[DFT (r2SCAN)] tetragonal AsGeNb in P4/nmm: density of states within about 0.2 eV of the Fermi energy = 0.284 states/eV per atom
[r2SCAN+SOC] tetragonal C2Eu in I4/mmm, (1 0 0) slab, slab thickness = 5.7 Å: density of states within about 0.2 eV of the Fermi energy = 1.284 states/eV per atom, largest local spin magnetic moment μ_spin = 6.443 μB, magnitude of the largest atomic orbital magnetic moment = 0.575 μB
[DFT (LDA)] tetragonal ordered SrMg0.5Zn0.5 in P4/mmm, (1 1 0) slab, slab thickness = 13.7 Å: density of states within about 0.2 eV of the Fermi energy = 0.844 states/eV per atom
[vdW-DF2] tetragonal CoGe2Ir in P4/mmm, (1 1 0) slab, slab thickness = 6.2 Å: density of states within about 0.2 eV of the Fermi energy = 0.834 states/eV per atom, electron spin polarization in an energy window around EF = -26.27 %, largest local spin magnetic moment μ_spin = 0.446 μB
[hybrid DFT (HSE06)] tetragonal As2BaFeRh in I-4m2, (1 0 0) slab, slab thickness = 6.0 Å: density of states within about 0.2 eV of the Fermi energy = 0.229 states/eV per atom, electron spin polarization in an energy window around EF = 25.66 %, largest local spin magnetic moment μ_spin = 3.072 μB
[LDA+U+SOC] orthorhombic NdTe3 in Cmcm, two-dimensional (2D) nanosheet, 1L (remark: doubtful): density of states within about 0.2 eV of the Fermi energy = 0.334 states/eV per atom
[optB88-vdW] TaWO4 in Cm, sheet, 1 layer: density of states within about 0.2 eV of the Fermi energy = 0.344 states/eV per atom
[DFT-PBEsol] RuRh2Co in P4/mmm: density of states within about 0.2 eV of the Fermi energy = 1.162 states/eV per atom, avg. Fermi velocity vF = 3.975 10⁵ m/s, electron spin polarization in an energy window around EF = -21.50 %, Hill-averaged shear modulus GH = 169.6 GPa, Young's modulus (Voigt–Reuss–Hill average) = 423.0 GPa, elastic tensor component C11 = 535.5 GPa